First-principles data

Task: estimate the HSE06 on r2SCAN geometries result for an O atom (bonded to 1 In, 1 Ga and 2 Zn; 2.91 Å from the defect) at an O vacancy holding one H (charge +1; as H on metal; the missing O was bonded to 1 Ga and 2 Zn; nearest metals Ga at 1.7 Å, Zn at 1.8 Å, Zn at 2.4 Å, Zn at 3.3 Å and Zn at 3.4 Å) in a-InGaZnO₄ at a low density of 5.53 g/cm³ (remark: such values missed their lab check; a learned potential made the glass).
Answer: NQCC C_Q for ¹⁷O 2.95 MHz

Task: estimate the HSE06 on r2SCAN geometries result for an O atom (bonded to 1 In and 2 Ga; 2.80 Å from the defect) at interstitial H (charge -1; as a hydroxyl; nearest metals Ga at 2.4 Å, Ga at 2.6 Å, Zn at 2.6 Å, In at 2.7 Å and In at 2.8 Å) in amorphous indium gallium zinc oxide with an atomic ratio of In:Ga:Zn = 5:1:3 (remark: such values missed their lab check; a learned potential made the glass; it may ionize in a larger cell; metals trap two of the electrons, and in HSE06 such forms are almost never as stable as charge +1; includes a lasting rearrangement of the glass).
Answer: NQCC C_Q for ¹⁷O 4.42 MHz

Task: estimate the HSE06 on r2SCAN geometries result for an O atom (bonded to 4 Zn; 3.89 Å from the defect) at an O vacancy holding one H (charge -1; as H on metal; the missing O was bonded to 4 Zn; nearest metals Zn at 1.8 Å, Zn at 1.8 Å, Zn at 2.2 Å, Zn at 2.7 Å and Zn at 3.3 Å) in amorphous ternary oxide containing gallium and zinc in a mole ratio of 1 to 5 (remark: such values missed their lab check; a learned potential made the glass; metals trap two of the electrons, and in HSE06 such forms are almost never as stable as charge +1).
Answer: NQCC C_Q for ¹⁷O -2.93 MHz

Task: estimate the LAK on r2SCAN geometries result for an O atom (bonded to 1 In, 1 Ga and 1 Zn; 2.84 Å from the defect) at an O vacancy holding one H (charge -1; as H on metal; the missing O was bonded to 2 In, 1 Ga and 1 Zn; nearest metals In at 1.5 Å, In at 1.8 Å, In at 2.6 Å, In at 2.8 Å and Ga at 3.4 Å) in amorphous In-Ga-Zn oxide (In:Ga:Zn = 2:3:1) (remark: such values missed their lab check; a learned potential made the glass; metals trap two of the electrons, and in HSE06 such forms are almost never as stable as charge +1).
Answer: NQCC C_Q for ¹⁷O 4.84 MHz

Q: What does r2SCAN meta-GGA give for an O atom (bonded to 2 In, 1 Ga and 1 Zn; 3.07 Å from the defect) at an O vacancy (charge +2; the missing O was bonded to 1 Ga and 3 Zn; nearest metals Zn at 2.2 Å, Zn at 2.4 Å, Ga at 2.7 Å, Zn at 2.9 Å and In at 3.5 Å) in amorphous indium gallium zinc oxide with an atomic ratio of In:Ga:Zn = 1:2:1 (remark: such values missed their lab check; a learned potential made the glass)?
A: The NQCC C_Q for ¹⁷O is 1.59 MHz and the asymmetry parameter of the nuclear quadrupole interaction is 0.67.

Q: What does LAK on r2SCAN geometries give for an O atom (bonded to 1 In, 2 Ga and 1 Zn at 1.85 to 2.35 Å) in amorphous In-Ga-Zn oxide (In:Ga:Zn = 2:2:1) (defect-free, quenched sample 1) (remark: such values missed their lab check; a learned potential made the glass)?
A: The NQCC C_Q for ¹⁷O is 2.33 MHz.

Task: estimate the r2SCAN meta-GGA result for an O atom (bonded to 2 Ga and 1 Zn at 1.84 to 1.97 Å) (the higher in coupling of 2 such) in amorphous indium gallium zinc oxide with an atomic ratio of In:Ga:Zn = 1:3:2 (no defects, quench #3) (remark: such values missed their lab check; a learned potential made the glass).
Answer: NQCC C_Q for ¹⁷O 4.42 MHz and asymmetry parameter of the nuclear quadrupole interaction 0.85

Task: estimate the HSE06 on r2SCAN geometries result for an O atom (bonded to 1 In and 3 Zn; 2.78 Å from the defect) at interstitial H (charge -1; as a hydroxyl; nearest metals Zn at 2.4 Å, Zn at 2.5 Å, In at 2.5 Å, In at 2.6 Å and In at 2.7 Å) in amorphous In-Zn oxide (In:Zn = 1:1) (remark: such values missed their lab check; a learned potential made the glass; it may ionize in a larger cell; metals trap two of the electrons, and in HSE06 such forms are almost never as stable as charge +1; includes a lasting rearrangement of the glass; the sign means little, as η is near 1).
Answer: NQCC C_Q for ¹⁷O 3.07 MHz

Task: estimate the LAK on r2SCAN geometries result for an O atom (bonded to 1 Ga and 2 Zn; to 1 In, 1 Ga and 2 Zn without the defect; 2.64 Å from the defect) at interstitial H (charge -1; as a hydroxyl; nearest metals In at 2.5 Å, Zn at 2.6 Å, Ga at 2.6 Å, In at 2.6 Å and In at 3.0 Å) in amorphous indium gallium zinc oxide with an atomic ratio of In:Ga:Zn = 2:1:1 (remark: such values missed their lab check; a learned potential made the glass; it may ionize in a larger cell; metals trap two of the electrons, and in HSE06 such forms are almost never as stable as charge +1; includes a lasting rearrangement of the glass).
Answer: NQCC C_Q for ¹⁷O 4.62 MHz

Q: What does HSE06 on r2SCAN geometries give for an O atom (of a hydroxyl; neighbours In at 2.04 Å (which has 5 O), In at 2.16 Å (6 O); H at 0.984 Å; 0.98 Å from the defect) at interstitial H (charge -1; as a hydroxyl; nearest metals In at 2.6 Å, In at 2.7 Å, In at 2.9 Å, In at 2.9 Å and Ga at 3.2 Å) in amorphous indium gallium zinc oxide with an atomic ratio of In:Ga:Zn = 3:2:1 (remark: such values missed their lab check; a learned potential made the glass; it may ionize in a larger cell; metals trap two of the electrons, and in HSE06 such forms are almost never as stable as charge +1; the sign means little, as η is near 1)?
A: The NQCC C_Q for ¹⁷O is 6.21 MHz and the asymmetry parameter of the nuclear quadrupole interaction is 0.76.

Task: estimate the HSE06 on r2SCAN geometries result for an O atom (bonded to 4 In; 2.99 Å from the defect) (the lower in coupling of 2 such) at interstitial H (charge -1; as H on metal; nearest metals In at 2.0 Å, In at 2.0 Å, In at 2.8 Å, In at 2.9 Å and In at 3.0 Å) in amorphous indium gallium zinc oxide with an atomic ratio of In:Ga:Zn = 3:1:1 (remark: such values missed their lab check; a learned potential made the glass; usually not the lowest form at this charge; includes a lasting rearrangement of the glass).
Answer: NQCC C_Q for ¹⁷O 0.96 MHz

Q: What does LAK on r2SCAN geometries give for an O atom (bonded to 3 In and 1 Ga; 2.76 Å from the defect) at an O vacancy holding one H (charge +1; as H on metal; the missing O was bonded to 4 In; nearest metals In at 2.0 Å, In at 2.3 Å, In at 2.6 Å, In at 2.7 Å and Ga at 3.4 Å) in amorphous indium gallium zinc oxide with an atomic ratio of In:Ga:Zn = 10:1:1 (remark: such values missed their lab check; a learned potential made the glass; the sign means little, as η is near 1)?
A: The NQCC C_Q for ¹⁷O is -2.02 MHz.

Task: estimate the LAK on r2SCAN geometries result for an O atom (bonded to 1 Ga and 3 Zn; 2.90 Å from the defect) at interstitial H (charge -1; as a hydroxyl; nearest metals Zn at 2.5 Å, Zn at 2.6 Å, In at 2.7 Å, In at 2.8 Å and Zn at 2.9 Å) in amorphous indium gallium zinc oxide with an atomic ratio of In:Ga:Zn = 1:1:4 (remark: such values missed their lab check; a learned potential made the glass; it may ionize in a larger cell; metals trap two of the electrons, and in HSE06 such forms are almost never as stable as charge +1).
Answer: NQCC C_Q for ¹⁷O 2.39 MHz

Q: What does LAK on r2SCAN geometries give for an O atom (of a hydroxyl; neighbours Zn at 2.01 Å (which has 4 O), Ga at 2.19 Å (5 O), In at 2.21 Å (6 O); H at 0.980 Å; 0.98 Å from the defect) at interstitial H (charge +1; as a hydroxyl; nearest metals Zn at 2.3 Å, In at 2.3 Å, Zn at 2.4 Å, Ga at 2.7 Å and Zn at 3.0 Å) in amorphous indium gallium zinc oxide with an atomic ratio of In:Ga:Zn = 2:1:3 (remark: such values missed their lab check; a learned potential made the glass)?
A: The NQCC C_Q for ¹⁷O is -5.32 MHz and the asymmetry parameter of the nuclear quadrupole interaction is 0.39.

Task: estimate the HSE06 on r2SCAN geometries result for an O atom (bonded to 3 In and 1 Zn; 3.17 Å from the defect) at an O vacancy holding one H (charge -1; as H on metal; the missing O was bonded to 3 In; nearest metals In at 1.5 Å, In at 2.2 Å, Ga at 2.5 Å, In at 2.7 Å and In at 3.5 Å) in amorphous indium gallium zinc oxide with an atomic ratio of In:Ga:Zn = 3:1:2 (remark: such values missed their lab check; a learned potential made the glass; it may ionize in a larger cell; metals trap two of the electrons, and in HSE06 such forms are almost never as stable as charge +1; includes a lasting rearrangement of the glass).
Answer: NQCC C_Q for ¹⁷O -1.99 MHz

Task: estimate the r2SCAN meta-GGA result for an O atom (bonded to 4 In and 1 Zn; 2.93 Å from the defect) at interstitial H (charge -1; as a hydroxyl; nearest metals Zn at 2.1 Å, In at 2.5 Å, In at 2.5 Å, In at 2.6 Å and In at 3.2 Å) in amorphous ternary oxide containing indium and zinc in a mole ratio of 5 to 1 (remark: such values missed their lab check; a learned potential made the glass; it may ionize in a larger cell; metals trap two of the electrons, and in HSE06 such forms are almost never as stable as charge +1).
Answer: NQCC C_Q for ¹⁷O -0.93 MHz and asymmetry parameter of the nuclear quadrupole interaction 0.77

Task: estimate the r2SCAN meta-GGA result for an O atom (bonded to 3 Ga; 3.53 Å from the defect) at an O vacancy (charge +2; the missing O was bonded to 4 Ga; nearest metals Ga at 1.9 Å, Ga at 2.1 Å, Ga at 2.4 Å, Ga at 2.6 Å and Ga at 3.1 Å) in a-Ga₂O₃ (remark: such values missed their lab check; a learned potential made the glass).
Answer: NQCC C_Q for ¹⁷O 6.11 MHz and asymmetry parameter of the nuclear quadrupole interaction 0.57

Q: What does LAK on r2SCAN geometries give for an O atom (bonded to 2 In and 1 Ga; 3.60 Å from the defect) at an O vacancy (charge +2; the missing O was bonded to 1 In and 2 Ga; nearest metals Ga at 2.3 Å, Ga at 2.3 Å, Ga at 2.6 Å, Ga at 2.8 Å and In at 3.1 Å) in amorphous ternary oxide containing indium and gallium in a mole ratio of 1 to 1 (remark: such values missed their lab check; a learned potential made the glass)?
A: The NQCC C_Q for ¹⁷O is 5.54 MHz.

Task: estimate the r2SCAN with semicore states result for an O atom (bonded to 3 Ga at 1.83 to 1.93 Å) in amorphous ternary oxide containing gallium and zinc in a mole ratio of 5 to 1 (no defects, quench #1) (remark: such values missed their lab check; a learned potential made the glass).
Answer: NQCC C_Q for ¹⁷O 6.94 MHz

Q: What does r2SCAN meta-GGA give for an O atom (bonded to 4 In; 3.00 Å from the defect) at interstitial H (charge -1; as a hydroxyl; nearest metals In at 2.6 Å, In at 2.7 Å, In at 3.0 Å, In at 3.2 Å and In at 3.2 Å) in a-In₂O₃ (remark: such values missed their lab check; a learned potential made the glass; it may ionize in a larger cell; metals trap two of the electrons, and in HSE06 such forms are almost never as stable as charge +1; includes a lasting rearrangement of the glass)?
A: The NQCC C_Q for ¹⁷O is 2.75 MHz and the asymmetry parameter of the nuclear quadrupole interaction is 0.67.

Q: What does r2SCAN meta-GGA give for an O atom (bonded to 1 Ga and 2 Zn; 3.08 Å from the defect) at an O vacancy (charge +2; the missing O was bonded to 2 Ga and 1 Zn; nearest metals Zn at 2.6 Å, Ga at 2.9 Å, Ga at 3.0 Å, Ga at 3.1 Å and Ga at 3.2 Å) in amorphous ternary oxide containing gallium and zinc in a mole ratio of 2 to 1 (remark: such values missed their lab check; a learned potential made the glass; the sign means little, as η is near 1)?
A: The NQCC C_Q for ¹⁷O is 4.79 MHz and the asymmetry parameter of the nuclear quadrupole interaction is 0.97.

Task: estimate the HSE06 on r2SCAN geometries result for an O atom (bonded to 2 In and 1 Ga; to 2 In and 2 Ga without the defect; 2.33 Å from the defect) at an O vacancy holding one H (charge +1; as H on metal; the missing O was bonded to 1 In and 2 Ga; nearest metals Ga at 1.9 Å, Ga at 2.0 Å, In at 2.3 Å, In at 3.3 Å and Ga at 3.5 Å) in amorphous ternary oxide containing indium and gallium in a mole ratio of 1 to 2 (remark: such values missed their lab check; a learned potential made the glass).
Answer: NQCC C_Q for ¹⁷O 5.85 MHz

Q: What does LAK on r2SCAN geometries give for an O atom (bonded to 4 In; 2.96 Å from the defect) at interstitial H (charge -1; as a hydroxyl; nearest metals Ga at 2.3 Å, In at 2.4 Å, Zn at 2.7 Å, In at 2.7 Å and Zn at 2.8 Å) in amorphous indium gallium zinc oxide with an atomic ratio of In:Ga:Zn = 2:1:2 (remark: such values missed their lab check; a learned potential made the glass; it may ionize in a larger cell; metals trap two of the electrons, and in HSE06 such forms are almost never as stable as charge +1)?
A: The NQCC C_Q for ¹⁷O is -0.67 MHz.

Q: What does r2SCAN meta-GGA give for an O atom (bonded to 1 Ga and 3 Zn at 1.85 to 2.11 Å) in amorphous In-Ga-Zn oxide (In:Ga:Zn = 1:3:6) (defect-free, quenched sample 3) (remark: such values missed their lab check; a learned potential made the glass; the sign means little, as η is near 1)?
A: The NQCC C_Q for ¹⁷O is -3.30 MHz and the asymmetry parameter of the nuclear quadrupole interaction is 0.92.

Q: What does HSE06 on r2SCAN geometries give for an O atom (bonded to 4 Zn; 3.44 Å from the defect) at interstitial H (charge +1; as a hydroxyl; nearest metals Zn at 2.2 Å, Zn at 2.3 Å, In at 2.7 Å, In at 2.8 Å and Zn at 2.9 Å) in amorphous ternary oxide containing indium and zinc in a mole ratio of 1 to 3 (remark: such values missed their lab check; a learned potential made the glass)?
A: The NQCC C_Q for ¹⁷O is 1.96 MHz.

Q: What does r2SCAN meta-GGA give for an O atom (bonded to 2 In and 2 Zn; 3.57 Å from the defect) at interstitial H (charge -1; as H on metal; nearest metals Ga at 1.6 Å, Ga at 2.4 Å, Zn at 2.4 Å, Zn at 2.9 Å and In at 3.2 Å) in amorphous indium gallium zinc oxide with an atomic ratio of In:Ga:Zn = 5:1:6 (remark: such values missed their lab check; a learned potential made the glass; usually not the lowest form at this charge)?
A: The NQCC C_Q for ¹⁷O is -2.97 MHz and the asymmetry parameter of the nuclear quadrupole interaction is 0.19.

Task: estimate the r2SCAN meta-GGA result for an O atom (neighbours Zn at 2.03 Å (which has 3 O), Zn at 2.03 Å (5 O), Zn at 2.05 Å (4 O), Zn at 2.10 Å (4 O), Zn at 2.23 Å (5 O); 2.54 Å from the defect) at interstitial H (charge -1; as H on metal; nearest metals Zn at 1.6 Å, Zn at 1.7 Å, Zn at 2.4 Å, Zn at 2.6 Å and Zn at 3.1 Å) in amorphous In-Zn oxide (In:Zn = 1:5) (remark: such values missed their lab check; a learned potential made the glass; usually not the lowest form at this charge).
Answer: NQCC C_Q for ¹⁷O 2.51 MHz and asymmetry parameter of the nuclear quadrupole interaction 0.68

Task: estimate the HSE06 on r2SCAN geometries result for an O atom (bonded to 4 In; 3.51 Å from the defect) at interstitial H (charge -1; as a hydroxyl; nearest metals In at 2.6 Å, In at 2.7 Å, In at 2.8 Å, In at 2.9 Å and In at 3.1 Å) in amorphous ternary oxide containing indium and gallium in a mole ratio of 3 to 1 (remark: such values missed their lab check; a learned potential made the glass; it may ionize in a larger cell; metals trap two of the electrons, and in HSE06 such forms are almost never as stable as charge +1; the sign means little, as η is near 1).
Answer: NQCC C_Q for ¹⁷O -2.20 MHz

Task: estimate the r2SCAN meta-GGA result for an O atom (of a hydroxyl; neighbours In at 2.23 Å (which has 5 O), In at 2.26 Å (6 O), In at 2.31 Å (5 O); H at 0.995 Å; 1.0 Å from the defect) at interstitial H (charge +1; as a hydroxyl; nearest metals In at 2.6 Å, In at 2.6 Å, In at 2.7 Å, Ga at 2.8 Å and In at 3.0 Å) in amorphous In-Ga-Zn oxide (In:Ga:Zn = 4:2:3) (remark: such values missed their lab check; a learned potential made the glass).
Answer: NQCC C_Q for ¹⁷O -4.43 MHz and asymmetry parameter of the nuclear quadrupole interaction 0.32